Computed values

rev-vdW-DF2 run on (101) surface of α-cristobalite SiO2 with 4.9 Q³ silanols/nm², band of the umbrella of CH3 bonded to Hf (one mode per cell) at the reacting site after the step O-H* + Hf(MeCp)2Me(OMe) → O-Hf(MeCp)2Me* + MeOH, simulation cell of 1.6 nm² (remark: not checked against measurements; the product may have lower forms) finished: infrared intensity per cell for polarization perpendicular to the surface = 0.0 km/mol
rev-vdW-DF2 run on Cl-covered Si(001)-2×1, band of the Ge-Si stretch of Si bonded to three Cl and Ge (mixed with the symmetric Si-Cl stretch of Cl bonded to Si; skeletal bend at Si bonded to three Cl and Ge; one mode per cell) at the reacting site after the step SiCl2(g) + Cl* → SiCl3* (at a surface Ge atom next to Si), 2.4 nm² cell (remark: not checked against measurements; the product may have lower forms) finished: infrared intensity per cell for polarization perpendicular to the surface = 0.2 km/mol